Crystal; System; Theory; Remark; Integrated IR absorption intensity per cell, polarised along the surface normal [km/mol]
amorphous SiO2 with a surface OH density of 4.1 nm⁻²; "band of the antisymmetric deformation of CH3 bonded to N (the higher in wavenumber of 2 such; 2 modes per cell) at the reacting site after the step O-H* + O-Hf(NEtMe)3* → (O)2Hf(NEtMe)2* + HNEtMe (earlier: Hf(NEtMe)4 binds at O-H and loses NEtMe as HNEtMe), cell area 1.5 nm²"; rev-vdW-DF2; "not checked against measurements; one small patch, and a learned potential made the glass; the product may have lower forms"; 5.8